Li3Fe6Ge4 (P6/mmm)
functional: DFT (r2SCAN)
density: 5.65 g/cm³
cohesive energy: 3.68 eV/atom
states at Fermi level: 0.285 per eV per atom

KMnF5 (Immm)
functional: r2SCAN+U
density: 3.08 g/cm³
energy above competing phases: 82 meV/atom